Calculated properties

Compound; Space group; System; Method; Remark; Result
GeSnO3; Pm-3m; -; SevenNet-0 (machine-learned potential); -; ΔHf -0.97 eV per atom
Ga₃PAs₂; No. 8; under uniaxial strain of +1% in the [010] direction; GFN1-xTB (tight binding); -; V/N 23.6 Å^3/atom
Ru₂Co₂NiSi₁₀; No. 160; +2% (0001) biaxial strain; DFT-r2SCAN; -; "D(E) averaged from about 0.4 eV below to about 0.4 eV above EF 0.349 states/eV per atom; ΔE vs. the undeformed cell 10.37 meV atom⁻¹; mean in-plane normal stress in the tension-positive convention 5.684 GPa"
Sn₃SiGe₂N₆; No. 12; -; DFT (LDA); -; D(E) averaged from about 0.4 eV below to about 0.4 eV above EF 0.120 states/eV per atom
Ga₃Al₄PAs₆; No. 8; -; HSE06@PBE; -; computed direct band gap 1.928 eV
YLuTa2O8; P2; +2.4% biaxial strain in the (010) plane, other dimensions held; HSE06@PBE; -; computed direct band gap 6.325 eV
GeSi₃O₈; No. 71; -; DFT-PBEsol; -; "unit cell dimension a 5.465 Å; length of lattice vector b 5.994 Å; lattice parameter c 6.043 Å; mass per unit volume 4.779 g/cm³; ⟨dNN⟩ 1.779 Å; shortest Si–neighbor distance in the first coordination shell 1.763 Å"
CaSrSn₂O₆; No. 123; at 12 gigapascals; HSE06@PBE; -; computed Eg 4.69 eV
Th₂CeO₆; No. 71; under uniaxial strain of +1.6% in the [001] direction, other dimensions fixed; r²SCAN+D4; doubtful; orientationally averaged effective hole mass (harmonic average) 1.316 m₀
rock-salt SmO; -; at 6 gigapascals; DFT-PBEsol; -; net magnetic moment μ 2.91 μB per atom
Li2TaNbO6; P4/m; at 1.5 GPa; DFT-PBE; -; orientationally averaged effective hole mass (harmonic average) 1.785 m₀
Sc₂InAl₃Mg₃O₁₂; No. 8; -; DFT-r2SCAN; -; "shortest O–neighbor distance in the first coordination shell 1.846 Å; longest O bond length in the first coordination shell 2.187 Å"
rhombohedral perovskite LaAlO₃; -; biaxially strained by +3% in the (112̄0) plane, cell otherwise fixed; DFT-PBEsol; -; me* 0.68 m₀
MnP-type PdGe; -; -; DFT-PBE; -; D(E) averaged from about 0.4 eV below to about 0.4 eV above EF 0.287 states/eV per atom
Ge₃N₄; No. 227; lattice fixed to that of Si₃N₄; DFT-PBE; -; computed direct band gap 2.905 eV
rock-salt TiN; No. 225; -; RPBE; -; "D(E) averaged from about 0.2 eV below to about 0.2 eV above EF 0.425 states/eV per atom; Fermi velocity averaged over the Fermi surface 7.026 10⁵ m/s"